First-principles data

(211) AgCuZnSnTe4 surface (I-4, no. 82)
functional: r2SCAN+rVV10
γ_surf: 0.47 J/m^2

(2-1-13) Chevrel-phase Mo3Se4 surface
functional: DFT-r2SCAN
γ_surf: 0.40 J/m^2

(10-12) wurtsalt ZnZrN2 surface
functional: r2SCAN+rVV10
γ_surf: 1.66 J/m^2

(001) Tm2SnTe surface (I4_1/amd, no. 141)
functional: DFT-r2SCAN
γ_surf: 0.63 J/m^2

AgZn3GaS5 (C2221), (041) surface
functional: DFT-r2SCAN
γ_surf: 0.53 J/m^2

(331) LiCu2Si surface (Fm-3m, no. 225)
functional: DFT-r2SCAN
remark: perhaps lowered by a distortion
γ_surf: 1.10 J/m^2

(331) W31In surface (Fm-3m, no. 225)
functional: DFT-r2SCAN
γ_surf: 3.58 J/m^2

(100) HfAl surface (Pnma, no. 62)
functional: DFT-r2SCAN
γ_surf: 2.01 J/m^2

(001) BiMg2O4 surface (P222_1, no. 17)
functional: DFT-r2SCAN
remark: may be polar
γ_surf: 0.73 J/m^2

(0001) Zr5Ge4 surface (P6_3/mcm, no. 193)
functional: DFT-r2SCAN
γ_surf: 1.58 J/m^2

(321) SrCu9Si2 surface (I4_1/amd, no. 141)
functional: DFT-r2SCAN
γ_surf: 1.38 J/m^2

(132) Zr2Ni3Ga5 surface (Cmc2_1, no. 36), no spin
functional: DFT-r2SCAN
γ_surf: 1.59 J/m^2

(0001) TbMgGa surface (P-62m, no. 189)
functional: r2SCAN+rVV10
γ_surf: 1.56 J/m^2

(20-25) Ca2Pd3Ge surface (R-3m, no. 166)
functional: r2SCAN+rVV10
γ_surf: 1.23 J/m^2

Lu2Au2Sn (P4/mbm), (100) surface
functional: DFT-r2SCAN
γ_surf: 1.16 J/m^2

(110) PN9S surface (P2_1/c, no. 14)
functional: r2SCAN+rVV10
γ_surf: 0.11 J/m^2

(01-15) CdNiFe4O8 surface (R3m, no. 160)
functional: r2SCAN+U
remark: may be polar
γ_surf: 1.32 J/m^2

(110) G-phase Ti6Ni16Si7 surface, no spin
functional: DFT-r2SCAN
γ_surf: 2.33 J/m^2

(10-14) Mn2Fe5Al surface (R-3m, no. 166)
functional: DFT-r2SCAN
γ_surf: 1.91 J/m^2

(10-11) HfBeSi surface (P6_3/mmc, no. 194)
functional: DFT-r2SCAN
γ_surf: 2.37 J/m^2

(110) Zr5S2 surface (C2/c, no. 15)
functional: r2SCAN+rVV10
γ_surf: 1.77 J/m^2

(0001) Ir2Sn3 surface (P6_3/mmc, no. 194)
functional: DFT-r2SCAN
γ_surf: 0.81 J/m^2

(11-1) KEuAsSe3 surface (P2_1/c, no. 14)
functional: r2SCAN+rVV10
γ_surf: 0.39 J/m^2

(023) Sc4SbS2 surface (Cmcm, no. 63)
functional: r2SCAN+rVV10
γ_surf: 1.20 J/m^2